First-principles data

a single Cu adatom on graphene under 1.5% of biaxial tension | r²SCAN+rVV10 | distance to the nearest C atom (at the easiest hop's saddle) 2.06 Å | height above the clean surface's outermost atom (at the easiest hop's saddle) 2.10 Å | Bader charge (at the easiest hop's saddle) 0.14 e | magnitude of its Hirshfeld spin moment (at the easiest hop's saddle) 0.74 μB